DFT results

[r2SCAN] monoclinic MoO2: net magnetization = 0.00 μB/atom